DFT results

amorphous phase of Sc2O3, reaction Sc-O + H2O → Sc-OH + H-O of one molecule with one Sc-O bond, at one 2.11 Å bond picked for a low transition state and for a low product, with the attacked Sc bonded to 6 O, and the leaving O to 4 Sc at angles of 101°, 104° and 113° to the bond, in the product by r2SCAN+rVV10 (remark: a learned potential made the glass; other bonds change too; the attacked bond doesn't fully break) → Bader charge of the attacked Sc 2.10 e, Bader charge of the leaving O -1.40 e, Bader charge of the molecule's O -1.30 e, Bader charge of the transferred H 0.62 e